Simulation summary

gaseous WO3 / PBE0-D3(BJ) / W-O distance (centre to ligand) 1.710 Å / intrinsic atomic orbital charge on the central W 1.80 e / Bader charge on the central W 2.69 e
amorphous phase of In-Ga-Zn-O with 3:1:1 cation stoichiometry, O atom (bonded to 1 In, 1 Ga and 1 Zn; 2.92 Å from the defect) at an O vacancy holding one H (charge +1; as H on metal; the missing O was bonded to 1 In and 3 Zn; nearest metals Zn at 2.0 Å, Zn at 2.1 Å, Zn at 2.4 Å, In at 2.5 Å and In at 3.0 Å) / r2SCAN meta-GGA (remark: such values missed their lab check; a learned potential made the glass) / quadrupole coupling C_Q of ¹⁷O 4.61 MHz / field-gradient asymmetry η 0.42